Computed values

[r2SCAN] TaReSi (space group Ima2, #46): resistivity–mean free path product along the worst axis = 64.9 ×10⁻¹⁶ Ω m²
[r2SCAN] ThZn3Ga (space group I4mm, #107): resistivity–mean free path product along the worst axis = 17.0 ×10⁻¹⁶ Ω m²